First-principles data

ordered In₀.₅Ga₀.₅Sb in No. 156 by DFT (PBE) (remark: without LO-TO splitting) → ω_max(Γ) 195 1/cm